Calculated properties

Calculations on Ca2SbBr (No. 166) with r2SCAN+rVV10 yield a lowest zone-center optical phonon frequency of 56 cm^-1 and a highest phonon frequency at Γ with the non-analytical term correction of 231 cm^-1.

With r2SCAN+rVV10, we obtain for K2ZrF6 (C2/c) a lowest zone-center optical phonon frequency of 64 cm^-1 and a highest phonon frequency at Γ with the non-analytical term correction of 571 cm^-1.

Calculations on Ba2SbCl (No. 166) with r2SCAN+rVV10 yield a lowest zone-center optical phonon frequency of 75 cm^-1 and a highest phonon frequency at Γ with the non-analytical term correction of 157 cm^-1.